{"formula": "N3Sc2Y", "sg": "Immm", "case": "at a pressure of 8 GPa", "xc": "PET-OMAD-S (machine-learned potential)", "remark": "without LO-TO splitting", "highest Γ-point phonon frequency [cm^-1]": 576}
{"formula": "AgAlCu2", "sg": "Imm2", "xc": "EAM (force field)", "remark": "without LO-TO splitting", "highest Γ-point phonon frequency [cm^-1]": 275}
{"formula": "YScAlN3", "sg": "P3m1", "case": "+1.5% biaxial strain in the (0001) plane, other dimensions held", "xc": "PBEsol", "remark": "without LO-TO splitting", "highest Γ-point phonon frequency [cm^-1]": 638}
{"formula": "In4PAs3", "sg": "Pmm2", "case": "+3.6% biaxial strain in the (001) plane, other dimensions held", "xc": "GFN1-xTB (tight binding)", "remark": "without LO-TO splitting", "highest Γ-point phonon frequency [cm^-1]": 292}
{"formula": "S4SnZr", "case": "2D sheet, uniaxial strain εyy = +2.4%, y in-plane and ⊥ shortest lattice vector", "xc": "r²SCAN", "remark": "without LO-TO splitting", "highest Γ-point phonon frequency [cm^-1]": 347}
{"formula": "Cd4HgSe5", "sg": "I-4m2", "xc": "PBEsol", "remark": "without LO-TO splitting", "highest Γ-point phonon frequency [cm^-1]": 194}
{"formula": "SiTi", "sg": "Cmmm", "case": "-1.5% equibiaxial strain in (001)", "xc": "PBE", "remark": "without LO-TO splitting", "highest Γ-point phonon frequency [cm^-1]": 353}
{"formula": "TiMoN2", "sg": "P3m1", "xc": "PET-OMat-S (machine-learned potential)", "remark": "without LO-TO splitting", "highest Γ-point phonon frequency [cm^-1]": 615}
{"formula": "ilmenite NaO3Sb", "case": "under biaxial strain of +2.4% in the (0001) plane, other dimensions fixed", "xc": "PET-OMAD-S (machine-learned potential)", "remark": "without LO-TO splitting", "highest Γ-point phonon frequency [cm^-1]": 603}
{"formula": "Ba2O6PbTi", "sg": "P4/mmm", "xc": "SevenNet-l3i5 (machine-learned potential)", "remark": "without LO-TO splitting", "highest Γ-point phonon frequency [cm^-1]": 628}
{"formula": "CoFe2Pt", "sg": "Pmmm", "xc": "EAM (force field)", "remark": "without LO-TO splitting", "highest Γ-point phonon frequency [cm^-1]": 281}
{"formula": "Ge5P8Si", "sg": "Pm", "xc": "MACE-MPA-0 (machine-learned potential)", "remark": "without LO-TO splitting", "highest Γ-point phonon frequency [cm^-1]": 452}
{"formula": "Al5Sb4Bi", "sg": "I-4m2", "xc": "PBE", "remark": "without LO-TO splitting", "highest Γ-point phonon frequency [cm^-1]": 323}
{"formula": "LaOPZn", "sg": "P4/nmm", "case": "-1% equibiaxial strain in (100)", "xc": "PBE", "remark": "without LO-TO splitting", "highest Γ-point phonon frequency [cm^-1]": 440}
{"formula": "SnSiO4", "sg": "Cmmm", "case": "+1% biaxial strain in the (010) plane", "xc": "SevenNet-l3i5 (machine-learned potential)", "remark": "without LO-TO splitting", "highest Γ-point phonon frequency [cm^-1]": 784}
{"formula": "AlN2Sc", "sg": "R-3m", "case": "under biaxial strain of +2% in the (11-20) plane, other dimensions fixed", "xc": "PBE", "remark": "without LO-TO splitting", "highest Γ-point phonon frequency [cm^-1]": 636}
{"formula": "Cd4Te3Se", "sg": "P-43m", "case": "+1.5% biaxial strain in the (111) plane", "xc": "PET-OMAD-S (machine-learned potential)", "remark": "without LO-TO splitting", "highest Γ-point phonon frequency [cm^-1]": 160}
{"formula": "delta′-NbN", "sg": "P63/mmc", "xc": "PBE", "remark": "without LO-TO splitting", "highest Γ-point phonon frequency [cm^-1]": 636}
{"formula": "SnGeSi14", "sg": "P-42m", "xc": "MACE-MPA-0 (machine-learned potential)", "remark": "without LO-TO splitting", "highest Γ-point phonon frequency [cm^-1]": 421}
{"formula": "O2Ti", "sg": "P4_2/nmc", "case": "at a pressure of 8 GPa", "xc": "PBEsol", "remark": "without LO-TO splitting", "highest Γ-point phonon frequency [cm^-1]": 715, "lab value": "O2Ti (rutile, P42/mnm) at ambient pressure: highest zone-centre phonon 826 cm⁻¹ (Raman-active B2g mode)"}
{"formula": "Zn2STe", "sg": "R3m", "case": "+1.6% biaxial strain in the (0001) plane, other dimensions held", "xc": "PBEsol", "remark": "without LO-TO splitting", "highest Γ-point phonon frequency [cm^-1]": 289}
{"formula": "As4HfIr3Rh3", "sg": "Amm2", "xc": "MACE-MPA-0 (machine-learned potential)", "remark": "without LO-TO splitting", "highest Γ-point phonon frequency [cm^-1]": 291}
{"formula": "AsGa6P5", "sg": "C222", "xc": "GFN1-xTB (tight binding)", "remark": "without LO-TO splitting", "highest Γ-point phonon frequency [cm^-1]": 333}
{"formula": "N2NbTa", "sg": "Pc", "xc": "PET-OMAD-S (machine-learned potential)", "remark": "without LO-TO splitting", "highest Γ-point phonon frequency [cm^-1]": 551}
{"formula": "BSb", "case": "sheet", "xc": "LDA", "remark": "without LO-TO splitting", "highest Γ-point phonon frequency [cm^-1]": 734}
{"formula": "TiIn", "sg": "P4/mmm", "xc": "WC", "remark": "without LO-TO splitting", "highest Γ-point phonon frequency [cm^-1]": 242}
{"formula": "Ga6AlP2As5", "sg": "Cm", "xc": "PBE", "remark": "without LO-TO splitting", "highest Γ-point phonon frequency [cm^-1]": 402}
{"formula": "Ge5Si", "sg": "P-3m1", "case": "-3% equibiaxial strain in (0001)", "xc": "PET-OMAD-S (machine-learned potential)", "remark": "without LO-TO splitting", "highest Γ-point phonon frequency [cm^-1]": 406}
{"formula": "CoNiTe2", "sg": "P-3m1", "case": "[0001] axis strained uniaxially by +1%", "xc": "PBE", "remark": "without LO-TO splitting", "highest Γ-point phonon frequency [cm^-1]": 195}
{"formula": "MgZnO2", "sg": "P4/mmm", "xc": "LAK", "remark": "doubtful; without LO-TO splitting", "highest Γ-point phonon frequency [cm^-1]": 523}
{"formula": "O8P4Zr7", "sg": "P-1", "xc": "SevenNet-l3i5 (machine-learned potential)", "remark": "without LO-TO splitting", "highest Γ-point phonon frequency [cm^-1]": 617}
{"formula": "F3In", "sg": "R-3c", "case": "at a pressure of 5 GPa", "xc": "r²SCAN", "remark": "without LO-TO splitting", "highest Γ-point phonon frequency [cm^-1]": 601}